Crystal	Symmetry	Case	Functional	Remark	Result
β-Si₃N₄(0001) at surface densities of 6.0 F nm⁻² and 6.0 NH nm⁻²	-	etch step (*N)2SiF2 + HF(g) → (*N)SiF3 + *NH (HF breaking the Si-N back bond; once the site has reacted with 1 HF; the site also has a dative bond to *NH2), lateral cell size: 1.50 nm²	transition-state theory on rev-vdW-DF2//r2SCAN+rVV10	r2SCAN+rVV10 missed its lab check on barriers; a lower adsorbed state, with the proton already passed, may exist	log10 of the elementary-step rate constant in s⁻¹ from the adsorbed state at T = 25 °C -2.7; log10 of the elementary-step rate constant in s⁻¹ from the adsorbed state at T = 250 °C 3.6; log10 of the elementary-step rate constant in s⁻¹ from the adsorbed state at T = 600 °C 6.9
wurtzite ZnO with Sr on 25% of the cation sites	-	stress-free, one quasi-random Zn36Sr12O48 cell, single domain	r2SCAN+rVV10	not checked against measurements	C11 131 GPa; C12 86 GPa; C13 83 GPa; C33 145 GPa; C44 24 GPa
diffusion of N toward the bulk at the stepped Ir(211) surface	-	1.4 × 10¹⁴ N atoms/cm², migration from the most favorable site no deeper than 2.15 Å to the most favorable one 2.15–4.3 Å deep	RPBE + harmonic transition-state theory on rescaled rev-vdW-DF2 geometries and vibrations	-	base-10 logarithm of the rate constant in s⁻¹ at 200 °C -15.7; base-10 logarithm of the rate constant in s⁻¹ at 300 °C -10.7; base-10 logarithm of the rate constant in s⁻¹ at 400 °C -7.2
OH-terminated α-cristobalite SiO₂(101) bearing 4.9 single Si–OH groups per square nanometer	-	surface O atom (bonded to H and Si, and to Zr of the adsorbate; level with the adsorbate-free surface's top heavy atom) beside the adsorbed product of the step O-ZrCl3* + NH3 → O-ZrCl2(NH2)* + HCl (earlier: ZrCl4 binds at O-H and loses Cl as HCl), coverage = 0.61/nm2	r2SCAN on r2SCAN+rVV10 geometries	the product may have lower forms	initial-state Bader charge of O (no core hole) -1.47 e; final-state partial charge on O from Bader analysis, including the charge of the core hole -1.04 e
amorphous Al₂O₃ sandwiched between TiN(001) electrodes with 5.2 additional O atoms/nm²	-	O atom (bonded to 2 Al at 1.83 to 1.91 Å and 1 Y at 2.26 Å; bonded to the added Y; 4.2 Å into the amorphous Al2O3 from the electrode's outer plane) at Y on Al's site (3.6 Å into the amorphous Al2O3 from the electrode's outer plane) in a stack	r2SCAN	one small model of the interface; the stack has a lower, rebuilt form; includes a wider rearrangement of the stack; atoms move off their sites	ground-state atoms-in-molecules (AIM) charge on O -1.62 e; screening charge (electrons gained) on the core-hole atom in bands within roughly 1 eV of E_F 0.00
InRuSc₂	P4/mmm	-	PBEsol + Boltzmann transport with electron-phonon scattering	the same calculation in r2SCAN missed its lab check	electron-phonon resistivity at 295 K along [100] 17.1 μΩ-cm; phonon-limited electrical resistivity along c at 295 K 9.66 μΩ-cm; phonon-limited electrical resistivity at 295 K from the direction-averaged conductivity 13.6 μΩ-cm; carrier mean free path of the electrons at 295 K, as the ρλ product over the electron-phonon resistivity 12.4 nm
bare Mo(110)	-	C atom (bonded to 2 H, C and Ru, and to Mo of the surface) of intact adsorbed RuCpEt(CO)2, coverage 0.89 per nm²	r2SCAN on r2SCAN+rVV10 geometries	-	initial-state Bader charge of C (no core hole) -0.23 e; final-state partial charge on C from Bader analysis, including the charge of the core hole -1.07 e; Bader electrons gained by the adsorbate upon core-hole creation (overestimates the charge transfer) 0.75
As substituting for Si at the Σ5 (310)[001] symmetric tilt grain boundary in diamond-cubic Si	-	substituting for Si 1.9 Å from the boundary plane, charge +1, one solute atom per 0.94 nm²	r2SCAN	not checked against measurements; no finite-size charge correction	solute binding energy relative to a substitutional site in bulk Si, negative if bound -0.14 eV
Sc-doped wurtzite AlN with Sc on 41.7% of cation sites	-	(0001) epitaxial film, biaxial strain of -3%, alloy modelled by one Al₂₈Sc₂₀N₄₈ SQS, spatially uniform P reversal passing through hexagonal BN-like layers	r2SCAN+rVV10	this method missed its lab check; real films switch at far lower fields	homogeneous-switching coercive field from the path's steepest slope, forward 31.7 MV/cm; backward intrinsic coercive field (maximum-slope estimate from the switching path) 31.8 MV/cm
amorphous InGaZnO₄ cooled from the melt at 3 K/ps	-	Zn atom (bonded to 4 O; 2.67 Å from the defect) at interstitial H (charge +1; as a hydroxyl; nearest metals Zn at 2.4 Å, Zn at 2.4 Å, In at 2.6 Å, Zn at 2.7 Å and In at 2.9 Å)	r2SCAN	such values missed their lab check; a learned potential made the glass	⁶⁷Zn quadrupolar coupling constant C_Q 20.1 MHz; quadrupolar asymmetry parameter η_Q 0.38
Si₄O₅N₂ film on the Si(001) substrate	-	Si atom (bonded to 4 Si at 2.36 to 2.47 Å; 1.9 Å from the defect's centre; 5.9 Å into the Si from the interface) at a Si vacancy (charge -1; spin moment 1 μB; 5.1 Å into the Si from the interface) in a stack	PBEsol ΔSCF on HSE06 geometries	atoms' shifts narrowly missed their lab check; one small model of the interface; the mean of any spin-split line; atoms move off their sites; the defect has rebonded away from its first site; the frozen core made Si's shifts 12% too large in test molecules	ΔBE (Si 2p, same atom, with defect minus without) -0.15 eV
amorphous In-Ga-Zn oxide (In:Ga:Zn = 4:2:3)	-	O atom (bonded to 4 Zn; 2.75 Å from the defect) at an O vacancy holding one H (charge -1; as H on metal; the missing O was bonded to 1 In, 1 Ga and 2 Zn; nearest metals Zn at 1.6 Å, In at 2.0 Å, In at 2.2 Å, Zn at 2.3 Å and Ga at 3.0 Å)	r2SCAN	such values missed their lab check; a learned potential made the glass; it may ionize in a larger cell; metals trap two of the electrons, and in HSE06 such forms are almost never as stable as charge +1	¹⁷O quadrupolar coupling constant C_Q 0.47 MHz; quadrupolar asymmetry parameter η_Q 0.27
the gas-phase dissociative electron attachment e⁻ + Ru(Me-amd)(CO) → Ru(CO)⁻ + Me-amd	-	Me-amd: N,N'-dimethylacetamidinato	PBE0-D3(BJ)//ωB97X-D3(BJ)	not checked against measurements	thermochemical onset at 0 K 2.33 eV
Cp/Rh(211)	-	periodic surface cell of 1.78 square nanometres	r2SCAN+rVV10//rev-vdW-DF2	not checked against measurements; the slab's lower magnetic state isn't used	average formation energy per adsorbate at a coverage of 3.9 nm⁻², relative to gas-phase CH₄ and H₂ 4.92 eV; average formation energy per adsorbate at a coverage of 4.5 nm⁻², relative to gas-phase CH₄ and H₂ 5.21 eV
[In(C₁₀H₁₂N₂O₈)(H₂O)₂]⁻ anion in water	-	dodecahedral, singlet, ligand bound by 2 amine N and 4 carboxyl O; ligand, in any protonation state: ethylenediaminetetraacetate	ωB97M-V/SMD//B3LYP-D4 with no outer waters	-	HOMO energy level (E_HOMO) -9.474 eV; E_LUMO (possibly a diffuse state) 0.500 eV; continuum solvation energy -334.7 kJ/mol; dipole moment μ about the centre of mass 6.09 D
interstitial oxygen at an asymmetric 22° grain boundary in hexagonal close-packed ruthenium, boundary planes (10 -9 -1 7)/(5 -11 6 7)	-	site at rank 1 of 136 in descending stability according to a machine-learned interatomic potential, solute atoms per area 0.84 nm⁻²	PBEsol	not checked against measurements	segregation energy, E_seg = E(segregated) − E(most stable site in bulk Ru) -2.46 eV